Computed values

Within HSE06 hybrid DFT, cerium replacing zirconium in zirconium(IV) oxide (No. 29) (remark: this charge state isn't settled) is found to have a nearest-neighbour Ce–O distance, charge state +2 of 2.10 Å and a distance of the Ce atom from the lattice site, charge +2 of 0.17 Å.

Ce on Ti's site in cubic SrTiO3 (Pm-3m) was studied in r2SCAN meta-GGA (remark: this charge state isn't settled), where its nearest-neighbour Ce–O distance, charge state +2 equals 2.10 Å and its distance of the Ce atom from the lattice site, charge +2 equals 0.21 Å.

Ce on Ti's site in anatase TiO2 (I41/amd) was studied in HSE06 hybrid DFT (remark: this charge state isn't settled), where its nearest-neighbour Ce–O distance, charge state +4 equals 2.08 Å and its distance of the Ce atom from the lattice site, charge +4 equals 0.15 Å.